Task: estimate the GLLB-SC result for Bi1 Ca2 Cl1 (space group P3m1, trigonal).
Answer: electron effective mass 0.31 m_e

Q: What does DFT-PBEsol give for huntite-type LaFe3B4O12 (biaxially strained by -0.75% in the (0001) plane) (remark: not the ground state; doubtful)?
A: The electron effective mass is 7.57 m_e.

Task: estimate the DFT-PBEsol result for silicon(IV) oxide (SiO2) (space group Cc, monoclinic).
Answer: electron effective mass 0.56 m_e
In experiments on SiO2 (amorphous), the electron mass is 0.5 m_e (film, tunnelling effective mass, thermally grown thin oxide, Fowler-Nordheim tunnelling).

Q: What does DFT-PBE give for Be1 Mg1 S4 (space group P21/c, monoclinic) (remark: doubtful)?
A: The electron effective mass is 0.69 m_e.